Calculated properties

B4 MgO, (11-20) in-plane biaxial strain of +3%, no out-of-plane cell relaxation
functional: LDA
electron effective mass: 0.33 m₀

tetragonal In4Cl3Br (P4/mmm)
functional: PBE
remark: doubtful
electron effective mass: 0.15 m₀

trigonal ScBN2 (P3m1)
functional: PBE
remark: doubtful
electron effective mass: 0.93 m₀

monoclinic In2B3Al3N8 (Pm)
functional: PBE
electron effective mass: 0.35 m₀

K3Cl2Br (P-3m1), +2% biaxial strain in the (0001) plane
functional: SCAN
electron effective mass: 0.39 m₀

hexagonal Y3CdAlS7 (P63)
functional: PBE
electron effective mass: 0.56 m₀

orthorhombic GeO (Pmn21)
functional: MS2
electron effective mass: 0.42 m₀

monoclinic MgSnO2 (P21/m), uniaxial strain ∥ [010]: +0.5%
functional: revPBE+D3(BJ)
electron effective mass: 0.61 m₀

spinel MgRh2O4 (Fd-3m), -3% [001] uniaxial strain, lateral dimensions fixed
functional: PBEsol
remark: doubtful
electron effective mass: 0.56 m₀

RbAgO (I4/mmm)
functional: r2SCAN
electron effective mass: 0.57 m₀

GeSi2N4 (Cc)
functional: PBE
electron effective mass: 0.43 m₀

monoclinic In4Ga2P3As3 (Cm), -1% (001) biaxial strain
functional: PBEsol
remark: doubtful: the gap is so narrow that the bands may be inverted
electron effective mass: 0.03 m₀

triclinic TiGeSi2N4O2 (P1), uniaxial strain ∥ [010]: +1%
functional: LDA
remark: doubtful
electron effective mass: 1.37 m₀

Ta2O5 (Pbam)
functional: LDA
electron effective mass: 0.64 m₀

zinc-blende SiC
functional: WC
electron effective mass: 0.29 m₀
lab value: electron mass = 0.32 m_e (3C, conductivity)

α-SnCN2H5I3 (Amm2), uniaxial strain ∥ [010]: -1.5%
functional: LDA
remark: doubtful: the gap is so narrow that the bands may be inverted
electron effective mass: 0.14 m₀

trigonal PbZnSe2 (P3m1), at 2 GPa
functional: r2SCAN
electron effective mass: 0.36 m₀

tetragonal Pb2ZrSnO6 (P4/mmm)
functional: r²SCAN+rVV10
electron effective mass: 0.29 m₀

monoclinic HgZn3Te4 (Cm)
functional: mBJ
electron effective mass: 0.16 m₀

cubic ZrOS (P213)
functional: LDA
remark: doubtful: the k-points may have missed a band edge, or a crossing of bands
electron effective mass: 0.88 m₀

orthorhombic SrPbO2 (Pma2)
functional: revPBE+D3(BJ)
electron effective mass: 0.22 m₀

PbCd3Se2Te2 (Cm)
functional: PW91
electron effective mass: 0.23 m₀

tetragonal Sr2ScNbO6 (I4/m)
functional: PBEsol
remark: doubtful
electron effective mass: 0.76 m₀

orthorhombic SiS2 (Ibam), -1.5% uniaxial strain along [010]
functional: PBE+D3(BJ)
electron effective mass: 0.91 m₀